Simulation summary

Ca2RhNbO6 (P21/c), (011) surface
functional: DFT-r2SCAN
surface energy: 1.60 J/m2

1T-chromium diselenide, (0001) surface
functional: r2SCAN+rVV10
work function: 6.10 eV

Ag2MnSe4Si (Pmn21, No. 31)
functional: r2SCAN+rVV10
largest atomic moment: 4.26 μB
magnetisation: 0.00 T
lead of parallel spins over the best other order: -6 meV per magnetic atom

CdSe2 (P-421m, No. 113)
functional: r2SCAN+rVV10
shear modulus: 12 GPa
Young's modulus: 32 GPa

K7Sc15S18 (P31m)
functional: r2SCAN+rVV10
formation energy: -1.87 eV/atom

Ca3CrN3 (Cmcm)
functional: DFT-HSE06
theoretical least direct gap: 1.71 eV

antiperovskite CNi3Zn
functional: DFT-r2SCAN
formation energy: -0.05 eV/atom

yttrium metaborate (Ibam, No. 72)
functional: DFT-r2SCAN
hole self-trapping energy: 0.52 eV
depth of the self-trapped hole's level: 1.70 eV

Ca3HfO7Zr (P21, No. 4)
functional: G0W0 with spin-orbit coupling
theoretical band gap: 6.65 eV

GeIr2SiSn4 (P21, No. 4)
functional: DFT (LDA)
volume: 19.8 Å³/atom

NaTi2W7Si18N36 (P-6m2)
functional: DFT-r2SCAN
volume: 11.6 Å³/atom

La2O5V (Pnma, No. 62)
functional: DFT-HSE06
remark: the magnetic order is undecided
largest atomic moment: 0.72 μB
magnetisation: 0.00 T
lead of parallel spins over the best other order: 0.0 meV per magnetic atom

Ca2NaO4Y (I41/amd, No. 141)
functional: DFT-r2SCAN
net magnetic moment: 0.00 μB/atom

In4SbAsP2 (I-4)
functional: r2SCAN+rVV10
net magnetic moment: 0.00 μB/atom

Al5AsO10 (P1, No. 1)
functional: DFT-r2SCAN
formation energy: -2.85 eV/atom

cubic Laves phase Mg2Nd
functional: DFT-r2SCAN
bulk modulus: 40 GPa

Ni5VZn2 (I4/mmm, No. 139)
functional: DFT-r2SCAN
volume: 11.2 Å³/atom

MoNb2O3 (P4/mmm, No. 123)
functional: DFT-PBEsol
formation energy: -1.86 eV/atom

Ni2P2U (I4/mmm, No. 139), compare: structure
functional: LDA against the same structure
energy in LDA above the lower structure in its try's report: 26 meV per atom

Cd15Mg8O32PbZn8 (C2/m, No. 12)
functional: r2SCANh
volume: 11.3 Å³/atom

Au7Hf2Y (P4/nmm, No. 129), (110) surface
functional: DFT-r2SCAN
work function: 4.28 eV

NiHf11O24 (P-1)
functional: DFT-HSE06
theoretical band gap: 1.94 eV

VSbO5 (P41212), neutral O vacancy
functional: DFT-r2SCAN
change of the net moment by a vacancy: 0.00 μB

ZnSO4 (Pnma)
functional: DFT-r2SCAN
hole self-trapping energy: 0.98 eV
depth of the self-trapped hole's level: 2.67 eV